Task: estimate the DFT (r2SCAN) result for Sn4AuSr (space group #63).
Answer: volume 27.7 Å³/atom